* B20 CoSi, (110) surface, ISPIN = 1: DFT (PBEsol) work function φ 5.04 eV [measured: CoSi (P213): work function = 4.87 eV (polycrystal)]
* Os2TaTi (Fm-3m), (211) surface: r²SCAN+rVV10 work function φ 4.19 eV